Task: estimate the r²SCAN+rVV10 result for CrO2 (Pmmn).
Answer: ρ_calc 4.51 g/cm³, energy above the convex hull of competing phases 179 meV/atom and cohesive energy E_c 5.21 eV atom⁻¹
When CrO2 (P42/mnm) is measured, the density is 4.8 g/cm³ (powder) and the cohesive energy is 5.16 eV per atom.

Task: estimate the r²SCAN result for LiHfPtAl (F-43m, #216).
Answer: ρ_calc 10.92 g/cm³ and cohesive energy E_c 5.27 eV atom⁻¹

Task: estimate the r²SCAN+rVV10 result for Sn2NbSiS6 (P1, #1).
Answer: ρ_calc 3.92 g/cm³, energy above the convex hull of competing phases 121 meV/atom and cohesive energy E_c 4.40 eV atom⁻¹

Q: What does r²SCAN+rVV10 give for CuGa3P2S2 (P-4m2, #115)?
A: The ρ_calc is 4.30 g/cm³, the energy above the convex hull of competing phases is 15 meV/atom and the cohesive energy E_c is 3.91 eV atom⁻¹.

Q: What does GGA-PBEsol give for Co7H (R-3m)?
A: The ρ_calc is 9.21 g/cm³ and the DOS at the Fermi level is 0.99 per eV per atom.

Task: estimate the r²SCAN+rVV10 result for Rh2Al2Bi (C2/m, #12) (spin polarization neglected).
Answer: ρ_calc 8.91 g/cm³, cohesive energy E_c 5.23 eV atom⁻¹ and DOS at the Fermi level 0.223 per eV per atom

Task: estimate the r²SCAN result for AgCuHgSiS4 (I-4, #82).
Answer: ρ_calc 5.30 g/cm³, energy above the convex hull of competing phases 7 meV/atom and cohesive energy E_c 3.42 eV atom⁻¹

Q: What does r²SCAN give for NaBaAlWO6 (P4/nmm, #129)?
A: The ρ_calc is 6.69 g/cm³, the energy above the convex hull of competing phases is 74 meV/atom and the cohesive energy E_c is 5.95 eV atom⁻¹.

Task: estimate the r²SCAN result for Sc3VFe5 (R-3m).
Answer: ρ_calc 5.69 g/cm³, energy above the convex hull of competing phases -7 meV/atom, cohesive energy E_c 4.60 eV atom⁻¹ and DOS at the Fermi level 0.39 per eV per atom

Q: What does r²SCAN give for Ti13Ga3B20 (P-6m2, #187)?
A: The ρ_calc is 4.88 g/cm³, the energy above the convex hull of competing phases is 6 meV/atom, the cohesive energy E_c is 6.38 eV atom⁻¹ and the DOS at the Fermi level is 0.18 per eV per atom.

Q: What does r²SCAN give for Hf2Mo (Cmcm)?
A: The ρ_calc is 12.74 g/cm³, the cohesive energy E_c is 6.15 eV atom⁻¹ and the DOS at the Fermi level is 0.922 per eV per atom.

Q: What does r²SCAN+rVV10 give for NaZnBi6 (R3m, #160)?
A: The ρ_calc is 8.64 g/cm³, the energy above the convex hull of competing phases is 31 meV/atom, the cohesive energy E_c is 2.33 eV atom⁻¹ and the DOS at the Fermi level is 0.12 per eV per atom.

Q: What does r²SCAN+U give for Fe3O4 (Imma, #74)?
A: The ρ_calc is 5.11 g/cm³.
When Fe3O4 (inverse spinel, Fd-3m) is measured, the density is 5.2 g/cm³.

Q: What does r²SCAN give for TiGe (Pnma, #62)?
A: The ρ_calc is 6.28 g/cm³, the cohesive energy E_c is 4.91 eV atom⁻¹ and the DOS at the Fermi level is 0.218 per eV per atom.
Experiment gives TiGe (orthorhombic, Pmm2) a density of 5.86 g/cm³.

Q: What does r²SCAN give for BeB4O6(OH)2 (P21, #4)?
A: The ρ_calc is 2.92 g/cm³, the energy above the convex hull of competing phases is 35 meV/atom and the cohesive energy E_c is 6.03 eV atom⁻¹.

Task: estimate the r²SCAN result for Li8Ba4Fe4Al4As11P (Cmm2, #35).
Answer: ρ_calc 4.57 g/cm³, energy above the convex hull of competing phases 12 meV/atom, cohesive energy E_c 3.62 eV atom⁻¹ and DOS at the Fermi level 0.02 per eV per atom

Q: What does r²SCAN+rVV10 give for Ga4Al2Te3S3 (Cm, #8)?
A: The ρ_calc is 4.16 g/cm³, the energy above the convex hull of competing phases is 110 meV/atom and the cohesive energy E_c is 3.64 eV atom⁻¹.

Q: What does r²SCAN give for Mn3CoNiB5 (Cmcm, #63)?
A: The ρ_calc is 6.79 g/cm³, the energy above the convex hull of competing phases is 49 meV/atom, the cohesive energy E_c is 5.34 eV atom⁻¹ and the DOS at the Fermi level is 0.34 per eV per atom.

Task: estimate the r²SCAN result for TiVN2 (P4/nmm, #129).
Answer: ρ_calc 5.69 g/cm³, cohesive energy E_c 6.33 eV atom⁻¹ and DOS at the Fermi level 0.444 per eV per atom

Q: What does r²SCAN+rVV10 give for Ta2Ni5Ir2Se (I4/mmm, #139)?
A: The ρ_calc is 13.30 g/cm³, the energy above the convex hull of competing phases is 13 meV/atom, the cohesive energy E_c is 6.37 eV atom⁻¹ and the DOS at the Fermi level is 0.26 per eV per atom.

Q: What does r²SCAN give for SrO2 (P-6m2, #187)?
A: The ρ_calc is 4.01 g/cm³, the energy above the convex hull of competing phases is 236 meV/atom and the cohesive energy E_c is 4.35 eV atom⁻¹.
Experiment gives SrO2 (I4/mmm) a density of 4.78 g/cm³.

Q: What does r²SCAN+D4 give for ZnGeSb2 (R3m, #160)?
A: The ρ_calc is 5.60 g/cm³, the energy above the convex hull of competing phases is 69 meV/atom and the DOS at the Fermi level is 0.18 per eV per atom.

Q: What does r²SCAN+U+rVV10 give for Bi2FePdO6 (P-1)?
A: The ρ_calc is 9.03 g/cm³ and the energy above the convex hull of competing phases is 63 meV/atom.

Task: estimate the r²SCAN result for La3Mg6Sb7O28 (P-1, #2).
Answer: ρ_calc 5.67 g/cm³, energy above the convex hull of competing phases 75 meV/atom and cohesive energy E_c 5.03 eV atom⁻¹